Simulation summary

Compound; Method; Remark; Energy of dissociation at 0 K [eV]
the gas-phase dissociation SiH2Br⁻ → SiH2 + Br⁻; ωB97M-V//ωB97X-D3(BJ); not checked against measurements; 1.68